Simulation summary

HSE06 predicts that a Fe–N defect pair (Fe_{Ga}–N_{i}) in hexagonal GaN (charge -1, spin 3/2, about Cs symmetry, nucleus: Ga with 4 N at 1.92 to 1.96 Å, 3.06 Å from the atom with the most spin, mean of 2 alike) (remark: the isotropic part lacks core polarization) has a principal ⁶⁹Ga hyperfine value (smallest in size) of 6.47 MHz, a principal ⁶⁹Ga hyperfine value (middle in size) of 7.34 MHz and a principal ⁶⁹Ga hyperfine value (largest in size) of 9.51 MHz.